Calculated properties

a mean-field microkinetic model on r2SCAN+rVV10//rev-vdW-DF2 (worse than guessing on published processes) gives Ir thermal ALD on Ir(111) with IrCl(CO)3 as the precursor and Zn(C2H5)2 as the co-reactant (doses: 10 Pa for 2 s then 100 Pa for 10 s, with 5 s purges) (remark: this model missed its lab check; the model has no sink for the precursor's carbon, so any that stays limits growth; the cycles deposit an excess of the co-reactant's metal, off the film's composition, with solid C favoured; the co-reactant alone keeps depositing its own metal; the outcome rests on a by-product's vapour pressure, which is very unsure) a net Ir growth per cycle (200 °C) of 20 atoms/nm².
a mean-field microkinetic model on r2SCAN+rVV10//rev-vdW-DF2 (worse than guessing on published processes) gives thermal ALD of IrSi on Si-terminated IrSi(011) (axes b < a < c) from Ir(C2H4)2Cp, then SiH3N(CH3)2 (doses: 10 Pa for 2 s then 100 Pa for 10 s, with 5 s purges) (remark: this model missed its lab check; growth from the precursor alone may be false; the model has no sink for the precursor's carbon, so any that stays limits growth; no growth of IrSi, with solid SiC favoured; that may be false, as this functional puts deposition too far uphill; not yet steady) a net Ir growth per cycle (100 °C) of 0.00 atoms/nm² and a net Si growth per cycle (100 °C) of 0.00 atoms/nm².